Calculated properties

When monoclinic Bi2In4S9(101) with a hexagonal Mg(10-10) overlayer is calculated with r2SCAN+rVV10 with HSE06 band edges (remark: this method failed a lab check: a barrier's change between two metals on one substrate), the Ec − EF at the interface is -0.21 eV and the EF − Ev at the interface is 2.51 eV.
We ran r2SCAN+rVV10 with HSE06 band edges on Cu(001) deposited on quartz-type GeO2(0001) and found that its Ec − EF at the interface is 0.25 eV.